DFT (PBEsol) gives zinc blende BeS (uniaxially strained by +1% along [001]) an energy relative to the unstrained cell of 0.468 meV/atom and a uniaxial stress, positive in tension of 1.241 GPa.
DFT (PBEsol) gives rhombohedral GaAl$_{3}$BP$_{5}$ [#160] (+1% equibiaxial strain in (0001)) an energy relative to the unstrained cell of 2.195 meV/atom and a mean in-plane stress, positive in tension of 1.865 GPa.
DFT (PBEsol) predicts that orthorhombic PbCd$_{3}$Se$_{3}$Te [#25] (under biaxial strain of +3% in the (010) plane, other dimensions fixed) has an energy relative to the unstrained cell of 15.84 meV/atom and a mean in-plane stress, positive in tension of 2.479 GPa.
r²SCAN+D3(BJ) gives trigonal Sn$_{3}$Pt$_{2}$S$_{8}$Se$_{2}$ [#156] (uniaxially strained by -1.5% along [11$\bar{2}$0]) an energy relative to the unstrained cell of 2.133 meV/atom and a uniaxial stress, positive in tension of -2.094 GPa.